Calculated properties

NiAlP [F-43m, cubic] by HSE06 → incompressibility 154 GPa
V6InSb [Pm-3, cubic] by r2SCAN → mass per unit volume 7.531 g cm⁻³, average distance from each atom to its closest neighbor 2.499 Å, unit cell dimension a 4.926 Å, mean distance between the indium site and the 12 closest atoms 2.765 Å
NaLiTa2S4 [P-3m1, trigonal], under biaxial strain of -1.5% in the (0001) plane by HSE06 → unit cell dimension a 3.302 Å, c lattice constant 13.67 Å, mass per unit volume 6.688 g cm⁻³, average distance from each atom to its closest neighbor 2.518 Å, minimum first-shell distance around Na 2.781 Å, longest Na–neighbour distance in the first coordination sphere 2.781 Å
Al2BiAsTe4 [P2/m, monoclinic] by MS2 → density of states within about 0.2 eV of the Fermi energy 0.442 states/eV per atom